DFT results

Crystal & Space group & Theory & Remark & Result \\
\hline
Al7RhTi8N16 & P-1 & r2SCAN & the magnetic order is undecided & net magnetic moment μ 0.0 μB per atom \\
CaAlB3O7 & Cmme & r2SCAN & - & E$_{form}$ -3.0 eV per atom \\